Simulation summary

## tetragonal TaV2Co5 (space group I4/mmm)
BEEF-vdW results
density of states within about 0.2 eV of the Fermi energy: 1.003 states/eV per atom